{"compound": "amorphous oxide with a metal composition of In:Ga:Zn = 3:1:2", "system": "O atom (neighbours Ga at 1.84 Å (which has 4 O), Zn at 2.00 Å (4 O), In at 2.25 Å (6 O)), defect-free, melt-quenched sample 5", "method": "LAK ΔSCF on r2SCAN geometries", "remark": "not checked against measurements; a learned potential made the glass", "O 1s binding energy relative to the average for oxygen in the defect-free film [eV]": -0.01}
{"compound": "decomposition of surface-bound cyclo[CH(SiCl2)CHCHCHCH] to surface cyclopentadienyl and surface SiCl2 on CoSi(100) terminated by both Co and Si", "method": "harmonic transition-state theory on optB88-vdW//rev-vdW-DF2", "remark": "the same calculation in rev-vdW-DF2 missed its lab check on barriers", "log10 of the forward rate constant in s⁻¹ at 200 °C": 6.8, "log10 of the forward rate constant in s⁻¹ at 300 °C": 8.0, "log10 of the forward rate constant in s⁻¹ at 400 °C": 8.8, "log10 of the site-normalized backward rate constant in s⁻¹ at unit coverages, 300 °C": 10.4}
{"compound": "bare W(110)", "system": "ordered monolayer of the amine C4H11N (R-NH2 → RNH2*, R = butyl)", "method": "rev-vdW-DF2", "remark": "not checked against measurements; a small difference, which magnifies errors", "reaction energy per additional molecule as coverage goes from 3.54 to 4.04 nm⁻² (negative if favourable) [eV]": -0.9, "reaction energy per additional molecule as coverage goes from 4.04 to 4.72 nm⁻² (negative if favourable) [eV]": -1.2}
{"compound": "reaction SiCl* + H* → HCl* + Si* on Si-terminated tetragonal MoSi2(112) precovered with 7.3 Si per nm²", "system": "in-plane cell area 1.24 nm²", "method": "rev-vdW-DF2", "remark": "this method missed its lab check on clean surfaces' barriers; the barrier may be too high, as the path starts above the reactants' lowest state; the surface itself rearranges; the layer rearranges into a lower form than its reference; the search may have missed a lower arrangement of the layer", "E_TS(covered) − E_TS(clean), both relative to the gas phase [eV]": 0.51}
{"compound": "α-cristobalite SiO2(101) with 4.9 Q3 silanols (single Si-OH) per nm²", "system": "reaction O-Hf(C5H5)(NMe2)2* → O-HfH(C5H5)(NMe2)* + MeN=CH2 (β-hydride elimination; following O-H* + HfCp(NMe2)3 → O-Hf(C5H5)(NMe2)2* + HNMe2; the grafted Hf is bonded to one O of the surface), A = 1.63 nm² per surface cell", "method": "transition-state theory on ωB97M-V//r2SCAN+rVV10", "remark": "not checked against measurements; a lower path may exist; the products lie above the transition state", "log10 of the rate constant in s⁻¹ at 100 °C": -14.8, "log10 of the rate constant in s⁻¹ at 200 °C": -8.9, "log10 of the rate constant in s⁻¹ at 300 °C": -5.1, "log10 of the rate constant in s⁻¹ at 400 °C": -2.4}
{"compound": "amorphous oxide with a metal composition of In:Ga:Zn = 2:1:3", "system": "O atom (bonded to 1 In, 1 Ga and 2 Zn; to 1 Ga and 2 Zn without the defect; 2.83 Å from the defect) at an O vacancy (charge +2; the missing O was bonded to 1 In, 1 Ga and 2 Zn; nearest metals Zn at 2.1 Å, Zn at 2.1 Å, In at 2.4 Å, Ga at 2.6 Å and In at 3.0 Å)", "method": "DFT-r2SCAN", "remark": "not checked against measurements; a learned potential made the glass; without the cell's charged background, about 0.2 eV higher per unit of positive charge; with the core hole its sign may differ", "initial-state O 1s core-level shift (CLS) from the mean O binding energy in the defect-free film [eV]": 0.67, "initial-state O 1s core-level binding energy shift relative to the same atom in the defect-free structure [eV]": 0.31}
{"compound": "reaction Ni(acac)* → Ni* + acac* on Al/Ni-terminated NiAl(110) precovered with 12.8 Al per nm²", "system": "0.94 nm² cell, acac: acetylacetonate", "method": "r2SCAN+rVV10//rev-vdW-DF2", "remark": "the same calculation in rev-vdW-DF2 missed its lab check on clean surfaces' barriers; it binds differently on the clean surface", "E_TS(covered) − E_TS(clean), both relative to the gas phase [eV]": -2.51}
{"compound": "rhombohedral ScRh3Si7", "space_group": "No. 167", "system": "r²SCAN geometry", "method": "DFT-HSE06", "resistivity–mean free path product for transport along a, constant-λ approximation [×10⁻¹⁶ Ω m²]": 72.0, "ρλ along the c axis at constant λ [×10⁻¹⁶ Ω m²]": 193, "ρ_0λ from the directionally averaged conductivity in the constant-mean-free-path approximation [×10⁻¹⁶ Ω m²]": 90.9}
{"compound": "low-density a-InGaZnO4 model with ρ = 5.24 g·cm⁻³", "system": "Ga atom (bonded to 4 O; 3.70 Å from the defect) at interstitial H (charge +1; as a hydroxyl; nearest metals Zn at 2.6 Å, In at 2.6 Å, In at 2.7 Å, Zn at 2.9 Å and Zn at 3.1 Å)", "method": "LAK on r2SCAN geometries", "remark": "such values missed their lab check; a learned potential made the glass", "NQCC C_Q for Ga-71 [MHz]": 19.3}
{"compound": "amorphous oxide with a metal composition of In:Ga:Zn = 1:1:2", "system": "O atom (bonded to 1 In, 1 Ga and 1 Zn; 3.62 Å from the defect) at an O vacancy holding one H (charge -1; as H on metal; the missing O was bonded to 1 In, 1 Ga and 2 Zn; nearest metals Zn at 2.1 Å, In at 2.3 Å, Zn at 2.3 Å, Ga at 2.5 Å and Ga at 3.4 Å)", "method": "DFT-r2SCAN", "remark": "such values missed their lab check; a learned potential made the glass; metals trap two of the electrons, and in HSE06 such forms are almost never as stable as charge +1; includes a lasting rearrangement of the glass", "nuclear quadrupole coupling constant C_Q of ¹⁷O [MHz]": 4.53, "quadrupolar asymmetry parameter η_Q": 0.20}
{"compound": "lanthanum–tungsten neutral-atom pair in isolation", "system": "lowest-energy electronic solution found, head-on encounter, energy as E_CM", "method": "scalar-relativistic r2SCAN", "remark": "not checked against measurements; r2SCAN's free La atom has a configuration that isn't the lowest in CCSD(T); lacks spin-orbit coupling, which matters here", "closest-approach distance at 1 eV [angstrom]": 1.866, "closest-approach distance at 3 eV [angstrom]": 1.808, "closest-approach distance at 10 eV [angstrom]": 1.671, "closest-approach distance at 30 eV [angstrom]": 1.487, "closest-approach distance at 100 eV [angstrom]": 1.242, "closest-approach distance at 300 eV [angstrom]": 1.004}
{"compound": "Si2N2O on (001) silicon", "system": "Si dangling bond (backed by three Si, a centre of the Pb family) near the interface, 0.8 Å into the Si from interface 1, total charge +1, reaction: Si-H + H on an anion → bare Si + H2", "method": "HSE06 + transition-state theory with a kT/h prefactor", "remark": "one path at one site in one model; the H2 is bound to the site; this method missed its lab check", "log10 of the forward rate constant (s⁻¹) from the ZPE-corrected barrier at 125 °C": 7.6, "log10 of the forward rate constant (s⁻¹) from the ZPE-corrected barrier at 400 °C": 10.0, "common logarithm of the zero-point-corrected back-reaction rate in s⁻¹ at 125 °C": 8.1, "common logarithm of the zero-point-corrected back-reaction rate in s⁻¹ at 400 °C": 10.3}
{"compound": "hexagonal gallium nitride (GaN)", "space_group": "No. 186", "system": "B4 phase, fixed isotropic pressure 8 GPa, tensile axis [0001], all other stresses relaxed, hydrostatic state as the reference for stress and strain", "method": "DFT-r2SCAN", "transverse strain ε_[2-1-10] under an applied tensile strain of 15% [%]": -1.8, "transverse strain ε_[2-1-10] under an applied tensile strain of 15.8% [%]": -1.7, "transverse strain ε_[2-1-10] under an applied tensile strain of 17.5% [%]": -1.7, "transverse strain ε_[2-1-10] under an applied tensile strain of 20% [%]": -1.3}
{"compound": "AlN(0001), with NH2 on three in four of the top Al atoms and NH3 on the rest", "method": "HSE06//r2SCAN+rVV10", "remark": "the slab has an unscreened polarization field; a thin slab's edges, which may be those of its other face", "energy of the top of the valence band relative to the vacuum level [eV]": -5.81}
{"compound": "clean Si(001)-2x1", "system": "reaction SbH3(g) → SbH2* + H* (dissociative adsorption) at neighbouring atoms of two dimers in one row (bare Si and bare Si), A = 2.36 nm² per surface cell", "method": "r2SCAN+rVV10", "remark": "this method missed its lab check on barriers; a state with two lone dangling bonds may have a lower, spin-polarized form", "ΔE‡ (from the adsorbed state) [eV]": 0.08, "energy of the transition state above the separated reactants [eV]": -0.58, "reverse barrier [eV]": 1.95}
{"compound": "wurtzite GaN co-doped with Zn on 2.08% of cation sites and O on 2.08% of anion sites", "system": "0 GPa, Ga47ZnN47O quasirandom supercell, single configuration, one polar domain", "method": "DFT-HSE06", "remark": "not checked against measurements", "elastic constant C11 [GPa]": 362, "elastic constant C12 [GPa]": 133, "elastic constant C13 [GPa]": 97, "elastic constant C33 [GPa]": 396, "elastic constant C44 [GPa]": 98}
{"compound": "hexagonal WNiP2", "space_group": "No. 194", "system": "r²SCAN geometry", "method": "DFT-PBEsol", "areal ballistic conductance for transport normal to the (0001) plane [×10¹⁵ S/m²]": 0.383, "areal ballistic conductance for transport normal to the (10-10) plane [×10¹⁵ S/m²]": 0.374, "areal ballistic conductance for transport normal to the (11-20) plane [×10¹⁵ S/m²]": 0.369, "areal ballistic conductance for transport normal to the (10-11) plane [×10¹⁵ S/m²]": 0.378}
{"compound": "a-SiBCN containing 8 at.% H (Si28B24N54C8H10 cell)", "system": "reaction B-N + H2 → B-H + H-N of one molecule with one B-N bond, one 1.46 Å B–N linkage selected for low TS energy, attack at the B center bearing 1 N and 2 C, leaving N shared by 1 B and 2 Si at 98° and 130° to the linkage", "method": "transition-state theory on r2SCAN+rVV10", "remark": "not checked against measurements; the glass is a bond-switching model; this glass's gap and easiest reactions may be those of defects; may be several orders of magnitude too high; the attacked bond doesn't fully break; no tunnelling or back reaction", "log10(k/s⁻¹) at 25 °C, with the molecule already next to the bond": -10.6, "decadic logarithm of the rate in s⁻¹, normalised per bond, with the dissolved molecules in equilibrium with 1 bar of gas at 25 °C": -12.0}
{"compound": "boron–silver neutral-atom pair in isolation", "system": "lowest-energy state found, with respect to the isolated atoms", "method": "scalar-relativistic CCSD(T)", "remark": "not checked against measurements", "two-body interaction energy at 0.125 Å separation [eV]": 10714.7, "two-body interaction energy at 0.15 Å separation [eV]": 7780.4, "two-body interaction energy at 0.2 Å separation [eV]": 4607.7, "two-body interaction energy at 0.25 Å separation [eV]": 2926.0, "two-body interaction energy at 0.3 Å separation [eV]": 1922.3, "two-body interaction energy at 0.35 Å separation [eV]": 1307.9}
{"compound": "clean Ru(0001)", "system": "reaction Ru(tmm)(CO)3 → Ru(tmm)(CO)3* (between the inhibitors; Ru(tmm)(CO)3 = tricarbonyl(trimethylenemethane)ruthenium) at a full inhibitor layer of 1,2,4-triazole (bound by triazole → C2H3N3*; 3.8 per nm²), less one molecule per cell,, 1.57 nm² periodic slab, gas held at 10 Pa", "method": "transition-state theory on optB88-vdW//r2SCAN+rVV10", "remark": "not checked against measurements; from a constrained structure, not a true saddle; the inhibitors move aside, over an unknown barrier; the top may be a constrained point on the way into the layer; with estimated vibrations", "log10 of the net rate per site in s⁻¹ at 150 °C, ignoring competing reactions": 3.8, "log10 of the net rate per site in s⁻¹ at 250 °C, ignoring competing reactions": 3.1, "log10 of the net rate per site in s⁻¹ at 350 °C, ignoring competing reactions": 2.4}
{"compound": "the gas-phase dissociative electron attachment e⁻ + GeMe3(SMe) → GeMe3⁻ + SMe", "method": "ωB97M-V//ωB97X-D3(BJ)", "remark": "not checked against measurements", "0 K thermochemical threshold energy [eV]": 2.15}
{"compound": "amorphous-phase In2O3", "system": "In atom (with a share of the trapped electrons; neighbours O at 2.06, 2.07, 2.19 and 2.23 Å; nearest metal In at 2.99 Å; 3.21 Å from the defect) at interstitial H (charge -1; as a hydroxyl; nearest metals In at 2.6 Å, In at 2.7 Å, In at 2.7 Å, In at 3.2 Å and In at 3.2 Å)", "method": "HSE06 ΔSCF on r2SCAN geometries", "remark": "not checked against measurements; a learned potential made the glass; it may ionize in a larger cell; metals trap two of the electrons, and in HSE06 such forms are almost never as stable as charge +1; includes a lasting rearrangement of the glass; without the cell's charged background, about 0.2 eV higher per unit of positive charge", "In 3d binding energy relative to the average for indium in the defect-free film [eV]": -0.62}
{"compound": "clean Mo(110)", "system": "F atom (in CF; bonded to C) of reacted CF2 (split into CF (on Mo) and F (on Mo)), at a coverage of 0.89/nm²", "method": "r2SCAN ΔSCF on r2SCAN+rVV10 geometries", "remark": "its lab check passed, but had no case like this; other products may be lower", "binding energy E_b of the fluorine 1s level with respect to the Fermi energy after calibration to one experimental line [eV]": 685.16}
{"compound": "Li2Tl", "space_group": "Cmcm", "system": "r2SCAN structure, axes a < c < b", "method": "PBEsol + Boltzmann transport with a constant mean free path", "remark": "not checked against measurements", "transverse orbital magnetoresistance Δρ/ρ at Bλ = 100 T nm (averaged over three axes) [%]": 1.6, "transverse orbital magnetoresistance Δρ/ρ at Bλ = 1000 T nm (averaged over three axes) [%]": 38, "ordinary (orbital) longitudinal magnetoresistance averaged over three axes at a field–mean-free-path product of 100 T nm [%]": 0.51, "ordinary (orbital) longitudinal magnetoresistance averaged over three axes at a field–mean-free-path product of 1000 T nm [%]": 14}
{"compound": "Cl on O's site in amorphous In-Ga-Zn oxide (In:Ga:Zn = 5:1:3)", "system": "charge +1, as a chloride ion, with Cl bonded to Zn at 2.48 Å, In at 2.51 Å, In at 2.55 Å", "method": "DFT-r2SCAN", "remark": "a learned potential made the glass", "highest harmonic LVM wavenumber of the defect in a rigid host [cm⁻¹]": 292, "Bader effective charge of that Cl [e]": -0.63}
{"compound": "ZB indium phosphide", "system": "substitutional gallium impurity at the phosphorus site, total spin moment of 2 μB in the 0 charge state and 1 μB in the -1 charge state", "method": "HSE06 + one-dimensional multiphonon theory", "remark": "the spin is unsure; the carrier changes its orbital on the way; from an extrapolated curve; other routes probably dominate; depends on where the coupling is taken; such values missed their lab check badly, and real capture can be far faster", "direct MPE electron capture cross section at 300 K (initial charge 0) [cm²]": 8.8e-21, "direct MPE electron capture cross section at 150 K (initial charge 0) [cm²]": 3.2e-21, "direct MPE electron capture cross section at 450 K (initial charge 0) [cm²]": 1.2e-20, "direct multiphonon rate coefficient for electron capture at T = 300 K into the defect with initial charge q = 0 [cm³/s]": 3.6e-13, "activation energy of the electron capture cross-section near 300 K, charge state 0 [eV]": 0.03}
{"compound": "reaction WOCl4(C2H4)(g) → WCl4(C2H4)(g) + O(g)", "method": "r2SCAN-D4//ωB97X-D3(BJ)", "remark": "not checked against measurements; a ground state's spin is unsure", "bond dissociation energy D_0 [eV]": 5.90}
{"compound": "monoclinic HZO (HfZrO4)", "space_group": "No. 7", "system": "substitutional platinum impurity at the hafnium site, total spin moment of 0 μB in the 0 charge state and 1 μB in the -1 charge state", "method": "DFT-HSE06", "(0/-) defect level above the top of the valence band [eV]": 2.89, "(0/-) defect level below the bottom of the conduction band [eV]": 2.73}
{"compound": "CHCHCHCC* → CHCHCH* + C2* on Si-terminated PtSi(011) (lattice parameters b < a < c)", "method": "RPBE//rev-vdW-DF2", "remark": "the surface itself rearranges", "energy barrier for the surface reaction from the adsorbed initial state [eV]": 2.22}
{"compound": "sapphire (alumina)", "system": "oxygen interstitial, charge +1, spin 1/2, about C1 symmetry, nucleus: Al with 6 O at 1.81 to 1.98 Å, 2.44 Å from the atom with the most spin", "method": "DFT-HSE06", "²⁷Al nuclear quadrupole coupling constant (NQCC) [MHz]": 3.18, "electric field gradient asymmetry parameter": 0.47, "local spin population from Voronoi analysis [electrons]": 0.002, "atomic s spin population ρ_s (PAW sphere) [electrons]": 0.001, "site-projected net spin of p character (PAW sphere) [electrons]": 0.001, "N_d↑ − N_d↓ in the atom's PAW sphere [electrons]": 0.001}
{"compound": "gas-phase reaction Ru(CH2CHCH2)2(cod) → Ru(cyclo[CH2CH2CHCHCH2CHCHCH])(CH2CHCH2) + CH3CHCH2", "system": "cod: 1,5-cyclooctadiene", "method": "transition-state theory on r2SCAN-D4//PBE0-D3(BJ) with Lindemann falloff", "remark": "the same calculation in ωB97M-V missed its lab check on main-group rates", "lg(k/s⁻¹) at 300 °C in 100 Pa of N2": -8.4}
{"compound": "non-defect Al-O bond near the interface of a-InGaZnO4 covered by a-Al2O3", "system": "0.8 Å into the amorphous Al2O3 from interface 2, total charge 0, reaction: Al-O + H2 → Al-H + H-O", "method": "DFT-r2SCAN", "remark": "one path at one site in one model; not checked against measurements", "IS energy referenced to the separated reactants, neutral site and gas-phase H2 [eV]": 0.69, "final-state energy relative to the isolated neutral site and gas-phase H2 [eV]": 1.25}